First-principles data

According to r²SCAN, Cs2ZrBr5Cl [I4mm] has a calculated minimum direct band gap of 3.171 eV. At the HSEsol level, Sr4Zr3HfO12 (strontium zirconium hafnium oxide) [P4/mmm] (at 2 GPa) shows a calculated minimum direct band gap of 5.255 eV.